DFT results

With r2SCAN meta-GGA, we obtain for a Ga dangling bond (backed by two As and one O) with added NH2 near the interface of Al2O3 on cation-terminated In0.5Ga0.5As(001) (0.3 Å into the In0.5Ga0.5As from interface 2, the lower cation-terminated (001) face of In0.5Ga0.5As against Al2O3) (remark: one site in one model; the site was built around H, so may be tight; a lower structure may be missing; the passivant also bonds to other atoms; not checked against measurements) a reaction energy for passivation exchanging atoms with gas-phase N$_2$ and H$_2$, Fermi level at mid-gap of In$_{0.5}$Ga$_{0.5}$As, exothermic negative of -1.17 eV and an energy of passivation by NH$_3$ with release of 1/2 H$_2$ (exothermic if negative), Fermi level at mid-gap of In$_{0.5}$Ga$_{0.5}$As of -0.18 eV.

With r2SCAN meta-GGA, we obtain for a Si dangling bond (backed by two Si and one Ge) with added NH2 near the interface of HfO2/SiO2 on Si0.75Ge0.25(001) strained to Si (0.5 Å into the Si0.75Ge0.25 from interface 1, the upper (001) face of Si0.75Ge0.25 against SiO2) (remark: one site in one model; the site was built around H, so may be tight; a lower structure may be missing; its depth differs with its charge; not checked against measurements) a reaction energy for passivation exchanging atoms with gas-phase N$_2$ and H$_2$, Fermi level at mid-gap of Si$_{0.75}$Ge$_{0.25}$, exothermic negative of -2.39 eV and an energy of passivation by NH$_3$ with release of 1/2 H$_2$ (exothermic if negative), Fermi level at mid-gap of Si$_{0.75}$Ge$_{0.25}$ of -1.40 eV.

With HSE06 hybrid DFT, we obtain for an O vacancy with extra NH, near the a-HfO$_2$/a-In$_2$O$_3$ interface (1.3 Å into the amorphous In2O3 from interface 1) (remark: one site in one model; a nearby site is lower; a lower state of another sort isn't counted; a lower structure may be missing; the passivant doesn't stay bonded at the defect; the defect moves or rebonds away from this site; includes a wider rearrangement of the stack; an unsure charge correction; its depth differs with its charge; not checked against measurements) an energy of the passivating reaction with atom exchange against N$_2$ and H$_2$ molecules (negative when exothermic), Fermi level mid-gap in amorphous In$_2$O$_3$ of -2.31 eV and a passivation reaction energy (negative if exothermic) from NH$_3$, releasing H$_2$, Fermi level at mid-gap of amorphous In$_2$O$_3$ of -1.20 eV.

Calculations on an O vacancy with extra NH, near the a-SiO$_2$/a-InGaZnO$_4$ interface (1.3 Å into the amorphous InGaZnO4 from interface 1) with HISS (remark: one site in one model; a lower structure may be missing; the passivant doesn't stay bonded at the defect; the defect moves or rebonds away from this site; an unsure charge correction; not checked against measurements) yield an energy of the passivating reaction with atom exchange against N$_2$ and H$_2$ molecules (negative when exothermic), Fermi level mid-gap in amorphous InGaZnO$_4$ of 0.81 eV and a passivation reaction energy (negative if exothermic) from NH$_3$, releasing H$_2$, Fermi level at mid-gap of amorphous InGaZnO$_4$ of 2.04 eV.

With HSE06 hybrid DFT, we obtain for an O vacancy with added NH near the interface of SiO2 on Si(001) (model 2) (0.2 Å into the amorphous SiO2 from interface 1) (remark: one site in one model; not checked against measurements) a passivation reaction energy (negative = exothermic) with N$_2$ and H$_2$ molecules as reservoirs, E$_F$ at mid-gap of Si of -2.84 eV and a passivation energy using NH$_3$, liberating H$_2$, negative when exothermic, with E$_F$ at gap centre of Si of -1.73 eV.